Computed values

According to HSE06 ΔSCF on r2SCAN+rVV10 geometries, an S atom (bonded to H and C, and to Al of the surface; donating an H bond to O) of intact adsorbed EtSH on bare α-Al2O3(1-102) (coverage 0.82 per nm²) (remark: not checked against measurements; at best metastable, as a reacted form is lower) has a core-level S 2p3/2 binding-energy shift (relative to S bonded to H and C in gaseous EtSH) of -0.33 eV.